compound  space group  case  theory  E_vac − EF [eV]  experiment
orthorhombic Y2Ir2Cd  Immm  (1 1 2) slab  r2SCAN meta-GGA  3.60  -
AlB2-type NbB2  -  (10-11) slab  r2SCAN+rVV10  4.45  NbB2 (P6/mmm): work function 3.65 eV (probably effective work function, thermionic emission)